Calculated properties

Formula  Symmetry  System  Method  Result  measured
PbGeO3  Cm  -  DFT-PBE  theoretical electronic band gap 0.5 eV  PbGeO3 (phase not stated): optical gap = 3.94 eV (powder, nanostructure, flower-like microstructures of nanorods 100-300 nm wide, optical absorption edge)
TiBr2  -  atomically thin sheet, +1.2% uniaxial strain along the shortest lattice vector  r2SCAN+rVV10  strain energy Es 1.131 meV per atom; in-plane uniaxial stress (+ tensile, − compressive) 0.846 N/m  -
δ2-MoN  -  uniaxial strain ∥ [1-100]: +3%  PW91  electronic DOS in a window of about ±0.2 eV centered on the Fermi energy 0.491 states/eV per atom; mean carrier speed at the Fermi energy 6.572 10⁵ m/s  -
SnPbSeTe  R3m  -  rVV10  calculated density 6.891 g/cm^3; ⟨dNN⟩ 3.130 Å; lattice parameter along the a axis 4.494 Å; mean distance between the lead site and the 6 closest atoms 3.209 Å  -